copper (110) surface, bare before adsorption, with 16.7 × 10¹⁴ S atoms/cm² adsorbed, 0.72 nm² cell
functional: r2SCAN+rVV10
remark: a rebuilt layer, which a real surface needn't reach; from a provisional projection
mean S-Cu ICOHP for added sulfur bonded to 4 Cu: -2.26 eV
mean sulfur–copper bond order (ICOBI) for added sulfur bound to 4 Cu: 0.34